DFT results

1. Fr2CoSe2 (space group Ibam): r2SCAN+rVV10 hole mass (along c) 3.0 m_e, hole mass (along b) 3.5 m_e, hole mass (along a) 8.2 m_e
2. SrPt5Au7 (space group Imm2): DFT-r2SCAN unscreened plasma energy of free electrons 4.26 eV, least unscreened plasma energy over polarisations 3.97 eV, plasmonic quality −ε1/ε2 at 633 nm 0.35, sunlight absorbed by an opaque piece 37 %, daylight through a 10 nm film 28 %, width of hyperbolic range 0.00 eV
3. Ba2SrMoO6 (space group C2/m): DFT-r2SCAN electron density of states mass 1.3 m_e, effective density of conduction states at 300 K 3.6e+19 per cm³, distance to the next conduction band 0.68 eV, hole mass 3.2 m_e, hole density of states mass 3.8 m_e, effective density of valence states at 300 K 1.8e+20 per cm³
4. La8PtCu2 (space group C2/m): DFT-r2SCAN states at the Fermi level 0.88 per eV per atom
5. C2H8Br2CdN4S2 (space group Pnma): r2SCAN+rVV10 quadrupole coupling size (S) 34.7 MHz, highest NQR line (S) 17.6 MHz
6. Sr3Rh2Ge7 (space group Cmmm): DFT-r2SCAN permittivity at 633 nm (ε1) -6.1, permittivity at 633 nm (ε2) 14
7. La4PtN2Te2 (space group C2/m): r2SCAN+rVV10 electron density of states mass 1.6 m_e, effective density of conduction states at 300 K 5e+19 per cm³, distance to the next conduction band 0.85 eV, hole mass 0.86 m_e, hole density of states mass 1.8 m_e, effective density of valence states at 300 K 6.1e+19 per cm³
8. Co2AuS4 (space group Fd-3m): DFT-r2SCAN electrons per atom (filled shells, Co 3d) 7.7, band centre from the Fermi level (filled shells, Co 3d) -1.88 eV, electrons per atom (filled shells, Au 5d) 9.4, band centre from the Fermi level (filled shells, Au 5d) -4.33 eV, electrons per atom (filled shells, S 3p) 4.5, band centre from the Fermi level (filled shells, S 3p) -4.19 eV